Simulation summary

Q: What does PET-OMat-S (machine-learned potential) give for F5Mo2 [No. 15] (remark: not the ground state; doubtful: it relaxed to a cell whose proportions differ from the given one's by over 8%)?
A: The bulk elastic modulus is 25 GPa.

Task: estimate the PBE result for Al2GaP3 [No. 156].
Answer: computed direct band gap 2.151 eV

Task: estimate the r2SCAN result for ordered Ge0.2Si0.8C [No. 119].
Answer: directionally averaged hole effective mass (harmonic mean) 0.454 m_0

Q: What does PBEsol give for BGe2Nb [No. 160] (under 15 GPa)?
A: The electronic density of states near the Fermi level (within about 0.2 eV) is 0.315 states/eV per atom and the average band velocity magnitude at EF is 6.706 10⁵ m/s.